DFT results

According to r²SCAN ΔSCF on r²SCAN+rVV10 geometries, a surface As atom (bonded to 3 In, and to W of the adsorbate; 0.4 Å below the adsorbate-free surface's top heavy atom) beside the adsorbed product of the step WF6 → WF5* + F* on bare InAs(110) (coverage 0.64 per nm²) (remark: its lab check passed, but had no case like this; its calibration, in a metal, may not carry over; the product may have lower forms; less sure, as electrons probably drifted into a level that the hole pulls down) has an As 3d5/2 core ionization energy (relative to the vacuum level of the surface with no adsorbate, calibrated using one experimental peak) of 45.64 eV.